Task: estimate the r2SCAN result for a neutral native Ni interstitial in H6Cu3NiO6Cl2 [R-3m] (36 atoms per supercell, pure elements as reference) (remark: doubtful).
Answer: defect formation enthalpy ΔHf 0.79 eV

Q: What does PBEsol give for a (11-20) film of LaNiSi2 (about 8 Å thick (on the ordered crystal's own axes), with Y for the outermost La)?
A: The density of electronic states g(E) within roughly 0.2 eV on either side of the Fermi level is 0.439 states/eV per atom.

Q: What does HSE06 give for the (101) surface of EuOBr [P4/nmm] (10.6 Å film) (remark: doubtful)?
A: The E_vac − E_CBM is 3.12 eV.

Task: estimate the GFN1-xTB (tight binding) result for a neutral Si-on-C antisite (site 4 of 4) in GeSiC [P1] (48-atom cell).
Answer: density of electronic states g(E) within roughly 0.4 eV on either side of the Fermi level 0.159 states/eV per atom

Q: What does SevenNet-l3i5 (machine-learned potential) give for a neutral Ag-on-La antisite in LaAg2O4 [C2/c] (28 atoms per supercell, pure elements as reference)?
A: The defect formation enthalpy ΔHf is 9.49 eV.

Q: What does SevenNet-0 (machine-learned potential) give for ordered AlAs0.375P0.125Sb0.5 [C2]?
A: The K0 is 62 GPa.

Task: estimate the PET-OMat-S (machine-learned potential) result for SrAg2GaSi [I4mm].
Answer: formation energy -0.30 eV per atom

Q: What does PBEsol give for Ni-site Pd (next to 2 Au and 10 Ni) in Ni8Au [I4/mmm] (Pd doping level: 4.17%)?
A: The density of electronic states g(E) within roughly 0.4 eV on either side of the Fermi level is 1.505 states/eV per atom, the near-EF spin polarization is -63.54 %, the net μ_spin per cell is 13.79 μ_B and the largest single-site spin moment (m_max) is 0.633 μ_B.

Q: What does PBEsol+DMFT give for Cr-site Zn (site 2 of 3) in chromium(III) selenide (Cr2Se3) [P-31c] (1 out of 16)?
A: The maximum long-time d-shell magnetic moment in the paramagnetic phase is 3.118 μ_B and the max. instantaneous d moment is 3.361 μ_B.

Q: What does LDA (VWN) give for RhGa4Al [I4/mcm]?
A: The density of electronic states g(E) within roughly 0.4 eV on either side of the Fermi level is 0.358 states/eV per atom.

Q: What does HSE06 give for the CsCl-type LaAg(110) surface (film thickness 10.6 Å)?
A: The density of electronic states g(E) within roughly 0.2 eV on either side of the Fermi level is 0.803 states/eV per atom.

Q: What does PBEsol give for the La4N2O3(010) surface [C2/m] (film thickness 7.3 Å)?
A: The ionization potential is 3.03 eV.

Task: estimate the WC result for the TiTaAl4(010) surface [Cmcm] (film thickness 6.1 Å) (remark: doubtful: it includes the strain energy of another functional's geometry).
Answer: specific surface energy 2.01 J m-2

Q: What does HSE06 give for the Mg3S2Se(010) surface [Immm] (film thickness 10.6 Å)?
A: The calculated lowest direct bandgap is 3.532 eV.

Q: What does HSE06 give for a neutral Cu interstitial in CuSbF6 [Fm-3m] (32-atom cell)?
A: The net μ_spin per cell is 0.004 μ_B and the largest single-site spin moment (m_max) is 0.001 μ_B.

Task: estimate the MACE-MPA-0 (machine-learned potential) result for TiMo5N6 [I4/mmm].
Answer: average volume per atom 12.0 Å^3/atom

Task: estimate the r2SCAN result for S-site As in LiAgAl2S4 [I-4] (1 out of 16).
Answer: substitution energy E_sub 2.72 eV

Q: What does r2SCAN give for HgSnSe [P3m1]?
A: The calculated lowest direct bandgap is 0.904 eV.

Q: What does HSE06 give for the (11-20) surface of Ba2SH2 [P-3m1] (8.9 Å film)?
A: The ionization potential is 4.41 eV.

Q: What does PBEsol give for a neutral C vacancy in Ti3ZnCN [P-3m1] (48 atoms per supercell, pure elements as reference)?
A: The defect formation enthalpy ΔHf is 2.36 eV.

Task: estimate the r2SCAN result for CaBiO3 [R-3].
Answer: average volume per atom 15.1 Å^3/atom

Task: estimate the MVS result for a neutral Zr-on-Cu antisite in Zr4CuP [P4/mcc] (24-atom simulation cell).
Answer: density of electronic states g(E) within roughly 0.4 eV on either side of the Fermi level 0.766 states/eV per atom

Task: estimate the r2SCAN result for the (110) surface of Ir2ZnGa [P4/mmm] (8.5 Å film).
Answer: density of electronic states g(E) within roughly 0.2 eV on either side of the Fermi level 0.491 states/eV per atom

Task: estimate the HISS result for copper germanium selenide (Cu2GeSe3) [P31m].
Answer: density of electronic states g(E) within roughly 0.4 eV on either side of the Fermi level 0.096 states/eV per atom

Q: What does r2SCAN give for a neutral Te vacancy (site 1 of 6) in Cd4HgZnTe6 [Cm] (36-atom cell, from the pure elements)?
A: The defect formation enthalpy ΔHf is 2.85 eV.

Q: What does rev-vdW-DF2 give for P-site S in ordered InP0.5Sb0.5 [P3m1] (1 out of 9)?
A: The density of electronic states g(E) within roughly 0.4 eV on either side of the Fermi level is 0.138 states/eV per atom.

Q: What does HSE06 give for S substituting for Cl (site 1 of 3) in CsAlCl4 [Pnma] (1 in 32)?
A: The substitution energy E_sub is 2.89 eV.

Task: estimate the r2SCAN result for neutral C at an interstitial site in TaRhNi2 [Amm2] (32-atom simulation cell).
Answer: maximum displacement of a host atom from its unrelaxed position 0.207 Å

Task: estimate the rVV10 result for Mo3VSe7Te [P3m1].
Answer: C13 14.40 GPa, C33 53.87 GPa, C44 12.90 GPa, largest single-site spin moment (m_max) 0.922 μ_B and isotropic Poisson ratio (VRH) 0.251

Q: What does r2SCAN give for Mo substituting for U in LiCaUF8 [I-4] (1 in 4)?
A: The substitution energy E_sub is 6.32 eV.

Task: estimate the HISS result for the Ga4GeSb2Te(100) surface [I-42m] (film thickness 6.0 Å).
Answer: ionization potential 5.18 eV

Q: What does PBEsol give for Pd-site Al in Pd2B [Pnnm] (1 out of 16)?
A: The substitution energy E_sub is 0.72 eV.